Computed values

When substitutional cobalt in gamma-iron (doped with 12.5% cobalt) is calculated with WC, the mean density of states in a window of roughly ±0.4 eV centred on EF is 1.448 states/eV per atom, the spin polarisation in the vicinity of the Fermi level is -35.43 %, the total spin moment ms of the cell is 19.45 μ_B and the max. atomic spin moment ms is 2.591 μ_B.
When Cu₆Zn₅Al (Cmmm) is calculated with SOGGA, the mean density of states in a window of roughly ±0.4 eV centred on EF is 0.233 states/eV per atom.
We ran DFT (r2SCAN) on TiNb2TaCo4Si4 (Pmm2) and found that its mean density of states in a window of roughly ±0.4 eV centred on EF is 0.837 states/eV per atom.
We ran WC on iron pyroborate (P1̄) and found that its mean density of states in a window of roughly ±0.4 eV centred on EF is 0.206 states/eV per atom, its spin polarisation in the vicinity of the Fermi level is -99.72 % and its max. atomic spin moment ms is 3.497 μ_B.
When zinc gallium selenide (Cm) is calculated with r2SCAN+D3(BJ), the mean density of states in a window of roughly ±0.4 eV centred on EF is 0.109 states/eV per atom.
When TiNi₅Si (P4/mmm) is calculated with hybrid DFT (HSE06), the mean density of states in a window of roughly ±0.4 eV centred on EF is 0.243 states/eV per atom.
We ran DFT (r2SCAN) on an oxygen substitutional on nitrogen in Co₃CdN (Pm3̄m) (doped with 12.5% oxygen) and found that its mean density of states in a window of roughly ±0.4 eV centred on EF is 0.672 states/eV per atom, its spin polarisation in the vicinity of the Fermi level is -70.50 %, its total spin moment ms of the cell is 30.25 μ_B and its max. atomic spin moment ms is 1.283 μ_B.
When a neutral tin vacancy in LaPtSn (P31m) (27 atoms per supercell) is calculated with DFT-PBEsol, the mean density of states in a window of roughly ±0.4 eV centred on EF is 0.462 states/eV per atom.
We ran WC on TiIrGa₅ (P4/mmm) and found that its mean density of states in a window of roughly ±0.4 eV centred on EF is 0.474 states/eV per atom.
When a neutral oxygen vacancy (next to 1 Sc and 1 Ta) in K₃ScTa₂O₉ (P3̄m1) (30 atoms per supercell) is calculated with DFT (r2SCAN), the mean density of states in a window of roughly ±0.4 eV centred on EF is 0.372 states/eV per atom.
When a neutral cobalt vacancy in MnCoGa₂ (P4/mmm) (32 atoms per supercell) is calculated with DFT-PBEsol, the mean density of states in a window of roughly ±0.4 eV centred on EF is 0.562 states/eV per atom, the spin polarisation in the vicinity of the Fermi level is -15.79 %, the total spin moment ms of the cell is 18.41 μ_B and the max. atomic spin moment ms is 2.451 μ_B.
We ran r2SCAN+rVV10 on a lead substitutional on tin in Ba₂Ir₂BSn₂ (C2/m) (substituted fraction x = 1/8) and found that its mean density of states in a window of roughly ±0.4 eV centred on EF is 0.393 states/eV per atom.
We ran MS1 on Cr12PdRh3 (Fm-3) and found that its mean density of states in a window of roughly ±0.4 eV centred on EF is 1.304 states/eV per atom and its ΔE_mix vs. Pm3̄n Cr₃Rh and Pm3̄n Cr₃Pd is 0.532 meV per atom.
When a neutral La vacancy (next to 3 Pd and 4 Pt) in La4PtPd3 (Pmm2) (32-atom cell) is calculated with DFT-PBEsol, the mean density of states in a window of roughly ±0.4 eV centred on EF is 0.721 states/eV per atom.
When a neutral Al vacancy (next to 4 Ag and 8 Al) in TiAgAl2 (P4mm) (32-atom cell) is calculated with SG4, the mean density of states in a window of roughly ±0.4 eV centred on EF is 0.568 states/eV per atom.
We ran DFT-PBEsol on Hf₃Ta₃W₂C₈ (P2/m) and found that its mean density of states in a window of roughly ±0.4 eV centred on EF is 0.298 states/eV per atom and its ΔE_mix vs. R3̄m Ta₃WC₄ and R3̄m Hf₃WC₄ is -9.884 meV per atom.
We ran DFT (LDA) on substitutional aluminum in hcp silver (substituted fraction x = 1/36) (remark: doubtful) and found that its mean density of states in a window of roughly ±0.4 eV centred on EF is 0.251 states/eV per atom.
When a neutral Pd vacancy (next to 2 Ni, 2 Pd and 6 Si) in IrPd3Ni4Si8 (Cm) (32-atom cell) is calculated with r2SCAN+rVV10, the mean density of states in a window of roughly ±0.4 eV centred on EF is 0.282 states/eV per atom.
We ran TM on a neutral yttrium vacancy in YAu₅ (F4̄3m) (24 atoms per supercell) and found that its mean density of states in a window of roughly ±0.4 eV centred on EF is 0.428 states/eV per atom.
When PtPdAl (Pnma) is calculated with hybrid DFT (HSE06), the mean density of states in a window of roughly ±0.4 eV centred on EF is 0.267 states/eV per atom.
We ran DFT-PBEsol on a neutral calcium vacancy (6-fold site) in Ca₂RhGeSn (C2/m) (30 atoms per supercell) and found that its mean density of states in a window of roughly ±0.4 eV centred on EF is 0.502 states/eV per atom.
When a lead substitutional on magnesium in Mg₂LaInSi (I4mm) (substituted fraction x = 1/10) is calculated with DFT-PBEsol, the mean density of states in a window of roughly ±0.4 eV centred on EF is 0.488 states/eV per atom.
We ran HSE03 on a neutral Mo vacancy (site 1 of 2) in HfNbMo2N4 (P3m1) (32-atom cell) and found that its mean density of states in a window of roughly ±0.4 eV centred on EF is 0.338 states/eV per atom.
We ran DFT-PBEsol on a neutral Zn vacancy in ZnPVO5 (C2/c) (32-atom cell) and found that its mean density of states in a window of roughly ±0.4 eV centred on EF is 0.308 states/eV per atom, its spin polarisation in the vicinity of the Fermi level is 99.95 %, its total spin moment ms of the cell is 6 μ_B and its max. atomic spin moment ms is 1.217 μ_B.
We ran DFT-PBEsol on SrPd2Ga (C2/m) and found that its mean density of states in a window of roughly ±0.4 eV centred on EF is 0.390 states/eV per atom.
We ran SG4 on a neutral tin-on-magnesium antisite defect (5-fold site) in SrMg₂Sn₂ (P4/nmm) (30 atoms per supercell) and found that its mean density of states in a window of roughly ±0.4 eV centred on EF is 0.263 states/eV per atom.
When SrMo₁₇C₁₈ (R3m) is calculated with AM05, the mean density of states in a window of roughly ±0.4 eV centred on EF is 0.399 states/eV per atom.
We ran r2SCAN+SOC on YIn₇ (Fm3̄m) and found that its mean density of states in a window of roughly ±0.4 eV centred on EF is 0.462 states/eV per atom.
We ran DFT-PBEsol on a neutral iridium vacancy (next to 8 Ir and 4 Ni) in RuIr₆Ni (P4/mmm) (32 atoms per supercell) and found that its mean density of states in a window of roughly ±0.4 eV centred on EF is 1.117 states/eV per atom.
We ran hybrid DFT (HSE06) on the neutral silver self-interstitial in Sr₂AgZn (P4/mmm) (32 atoms per supercell) and found that its mean density of states in a window of roughly ±0.4 eV centred on EF is 0.609 states/eV per atom.
We ran DFT (LDA) on a neutral nickel vacancy (site 1 of 4) in Fe₄PdNi₇ (P1̄) (24 atoms per supercell) and found that its mean density of states in a window of roughly ±0.4 eV centred on EF is 1.148 states/eV per atom, its spin polarisation in the vicinity of the Fermi level is -48.34 %, its total spin moment ms of the cell is 29.87 μ_B and its max. atomic spin moment ms is 2.688 μ_B.
When Rh₄NiIn₅ (P4/mmm) is calculated with DFT-PBEsol, the mean density of states in a window of roughly ±0.4 eV centred on EF is 0.448 states/eV per atom.